GGA-PBE predicts that the (11-20) face of ZrSiC2 (P6_3mc) (5.0 Å thick film) has a specific surface energy of 1.44 J/m2.